First-principles data

Crystal & System & Functional & Remark & Result \\
\hline
amorphous In-Ga-Zn oxide (In:Ga:Zn = 2:1:1) & O atom (bonded to 3 In and 1 Ga; 3.41 Å from the defect) at an O vacancy with one H 3.4 Å away (charge -1; as H on metal; the missing O was bonded to 3 In and 1 Zn; the metals nearest to the vacant site are Ga at 1.6 Å, In at 1.7 Å, In at 2.4 Å, Zn at 3.0 Å and In at 3.6 Å) & LAK on r2SCAN geometries & such values missed their lab check; a learned potential made the glass; metals trap two of the electrons, and in HSE06 such forms are almost never as stable as charge +1 & ¹⁷O QCC (C_Q) 1.71 MHz \\
amorphous InGaZnO_x (In/Ga/Zn molar ratio 1/4/1) & O atom (bonded to 1 In and 2 Ga at 1.82 to 2.13 Å), defect-free, melt-quenched sample 7 & r2SCAN with semicore states & such values missed their lab check; a learned potential made the glass & ¹⁷O QCC (C_Q) 5.03 MHz \\
amorphous ternary oxide containing indium and zinc in a mole ratio of 1 to 3 & O atom (of a hydroxyl; neighbours Zn at 2.05 Å (which has 4 O), In at 2.23 Å (6 O), In at 2.27 Å (4 O); H at 0.974 Å; 0.97 Å from the defect) at interstitial H (charge -1; as a hydroxyl; nearest metals In at 2.6 Å, Zn at 2.7 Å, In at 2.7 Å, Zn at 2.9 Å and Zn at 2.9 Å) & HSE06 on r2SCAN geometries & such values missed their lab check; a learned potential made the glass; it may ionize in a larger cell; metals trap two of the electrons, and in HSE06 such forms are almost never as stable as charge +1; includes a lasting rearrangement of the glass & ¹⁷O QCC (C_Q) -5.85 MHz; asymmetry η_Q of the quadrupole coupling tensor 0.23 \\
amorphous In-Ga-Zn oxide (In:Ga:Zn = 3:2:1) & O atom (bonded to 2 In, 1 Ga and 1 Zn; 3.06 Å from the defect) at an O vacancy holding one H (charge -1; as H on metal; the missing O was bonded to 2 In and 2 Ga; nearest metals Ga at 1.6 Å, Ga at 1.7 Å, In at 2.5 Å, In at 2.9 Å and In at 3.5 Å) & r2SCAN & such values missed their lab check; a learned potential made the glass; metals trap two of the electrons, and in HSE06 such forms are almost never as stable as charge +1; includes a lasting rearrangement of the glass & ¹⁷O QCC (C_Q) -2.64 MHz; asymmetry η_Q of the quadrupole coupling tensor 0.43 \\
amorphous ternary oxide containing indium and gallium in a mole ratio of 2 to 1 & O atom (bonded to 2 In and 2 Ga; 2.31 Å from the defect) at an O vacancy holding one H (charge -1; as H on metal; the missing O was bonded to 1 In and 2 Ga; nearest metals Ga at 1.7 Å, Ga at 1.9 Å, In at 1.9 Å, In at 3.2 Å and In at 3.3 Å) & HSE06 on r2SCAN geometries & such values missed their lab check; a learned potential made the glass; it may ionize in a larger cell; metals trap two of the electrons, and in HSE06 such forms are almost never as stable as charge +1; the sign means little, as η is near 1 & ¹⁷O QCC (C_Q) -2.35 MHz \\
amorphous ternary oxide containing indium and zinc in a mole ratio of 1 to 5 & O atom (bonded to 1 In and 3 Zn at 1.88 to 2.22 Å), defect-free, melt-quenched sample 6 & r2SCAN with semicore states & such values missed their lab check; a learned potential made the glass; the sign means little, as η is near 1 & ¹⁷O QCC (C_Q) 1.25 MHz \\
amorphous ternary oxide containing indium and zinc in a mole ratio of 2 to 1 & O atom (bonded to 3 In at 2.09 to 2.12 Å), defect-free, melt-quenched sample 6 & LAK on r2SCAN geometries & such values missed their lab check; a learned potential made the glass & ¹⁷O QCC (C_Q) 4.45 MHz \\
amorphous ternary oxide containing gallium and zinc in a mole ratio of 2 to 1 & O atom (bonded to 3 Ga; 3.84 Å from the defect) at an O vacancy (charge 0; the missing O was bonded to 2 Ga and 1 Zn; nearest metals Ga at 1.4 Å, Ga at 1.7 Å, Zn at 2.1 Å, Ga at 3.5 Å and Ga at 3.8 Å) & LAK on r2SCAN geometries & such values missed their lab check; a learned potential made the glass & ¹⁷O QCC (C_Q) 5.68 MHz \\